* Al3NSb2 (Immm, no. 71): DFT (LDA) (remark: doubtful: it includes the strain energy of another functional's geometry) formation energy per atom -0.29 eV/atom
* Co2TiWO8 (Amm2, no. 38): r2SCAN+rVV10 (remark: not the ground state; doubtful: it includes the strain energy of another functional's geometry) formation energy per atom -1.95 eV/atom
* Pd3TeSe5 (P3m1, no. 156): optB86b-vdW formation energy per atom -0.30 eV/atom
* Pt2CoNiSi4 (Pm, no. 6): DFT (LDA) (remark: doubtful: it includes the strain energy of another functional's geometry) formation energy per atom -0.64 eV/atom
* ordered Al0.8Ga0.2N (R3m, no. 160): revPBE+D3(BJ) (remark: doubtful: it includes the strain energy of another functional's geometry) formation energy per atom -1.29 eV/atom
* TlAlH4 (I4/mcm, no. 140): DFT (r2SCAN) formation energy per atom 0.07 eV/atom
* SiPSe3 (C2/m, no. 12): WC (remark: doubtful: it includes the strain energy of another functional's geometry) formation energy per atom -0.10 eV/atom
* Ag2HOI (Pnma, no. 62): DFT (r2SCAN) formation energy per atom -0.47 eV/atom
* YGa2N3 (Immm): MACE-MPA-0 (machine-learned potential) formation energy per atom -0.52 eV/atom
* HfWTi2Si4 (Pm, no. 6): DFT (LDA) formation energy per atom -0.66 eV/atom
* Ag3PS4 (silver orthothiophosphate) (Pmn21, no. 31): DFT (r2SCAN) formation energy per atom -0.29 eV/atom
* InGa2P2Bi (P3m1, no. 156): PET-OMAD-S (machine-learned potential) formation energy per atom -0.13 eV/atom